Calculated properties

According to HSE06, Ca on Ga's site next to Fe on Ga's site in wurtzite GaN (P63mc) (charge +1, spin 5/2, about Cs symmetry, nucleus: Ga with 4 N at 1.93 to 1.96 Å, 3.21 Å from the atom with the most spin, mean of 2 alike) (remark: the ground state is unsure) has a ⁶⁹Ga quadrupolar coupling constant C_Q of 8.06 MHz, an asymmetry parameter η of 0.55, a spin density integrated over the atom's Voronoi cell of 0.012 electrons, a l = 0 projected spin population in the atom's PAW sphere of 0.002 electrons, a local p-channel spin population (PAW-sphere projection) of 0.007 electrons and a N_d↑ − N_d↓ in the atom's PAW sphere of 0.004 electrons.

According to DD-PBE0 on HSE06 geometries, a nearest-neighbor Be_{Ga}–Si_{Ga} pair in beta-Ga₂O₃ (C2/m, monoclinic) (charge +1, spin 1/2, on the Ga site with 4 O at a mean 1.84 Å and the Ga site with 4 O at a mean 1.84 Å, about Cs symmetry, nucleus: Ga with 6 O at 1.90 to 2.06 Å, 2.06 Å from the atom with the most spin, mean of 2 alike) has a ⁶⁹Ga quadrupolar coupling constant C_Q of -18.9 MHz and a spin density integrated over the atom's Voronoi cell of -0.006 electrons.